First-principles data

## Cs4LiSiO4 (P-1), (100) surface
PBE results
surface energy σ: 0.05 J m⁻²

## HfO2: polar orthorhombic HfO2 with 3 Si and 1 H added, and 3 Hf removed, in charge state −1, structure ae427d
PBEsol results
ΔE vs. initial structure: -1.75 eV

## strontium hexafluorogermanate (SrGeF6) (No. 166)
r2SCAN results
V/N: 12.4 Å^3/atom

## MAX-phase SnHf2N (20-23)
r2SCAN results
surface energy σ: 1.38 J m⁻²

## Na3B7O12 (No. 220)
r2SCAN+U ΔSCF, scaled to measurement results
lowest Eu²⁺ 4f–5d absorption energy: 2.96 eV

## Si: silicon with 1 Au, 2 C and 2 H added, and 2 Si removed, structure 3dc348
PBEsol results
ΔE vs. initial structure: -4.00 eV

## GaTh2 (112) (No. 140)
PBE results
workfunction: 3.26 eV

## HfCu2I6 (11-22) (No. 147)
rev-vdW-DF2 results
surface energy σ: 0.14 J m⁻²